Q: What does LDA give for Ga2In8PNAs8 in C2?
A: The heat of formation is -0.20 eV per atom.

In experiments on ZnSe (F-43m), the formation enthalpy is -170.3 kJ/mol.
Q: What does revPBE give for zinc-blende ZnSe in F-43m (remark: doubtful: it includes the strain energy of another functional's geometry)?
A: The heat of formation is -0.62 eV per atom.

Q: What does MACE-MPA-0 (machine-learned potential) give for Cd2Y2RbCsN4 in P222?
A: The heat of formation is -0.22 eV per atom.

Task: estimate the PBE+D3(BJ) result for Hf2ZrSe3Te3 in Cm.
Answer: heat of formation -1.08 eV per atom

Task: estimate the LDA result for 1T-TiSe2 in P-3m1.
Answer: heat of formation -1.16 eV per atom

Q: What does PET-MAD-S 1.6 (machine-learned potential) give for Pb2SnSe3 in P-3m1?
A: The heat of formation is -0.59 eV per atom.

Task: estimate the LDA result for a sheet of InGaO2 in P3m1 (1 layer) (remark: doubtful: it includes the strain energy of another functional's geometry).
Answer: heat of formation -1.48 eV per atom

Q: What does LDA give for Zr2Hf2CN3 in P-3m1 (remark: doubtful: it includes the strain energy of another functional's geometry)?
A: The heat of formation is -2.00 eV per atom.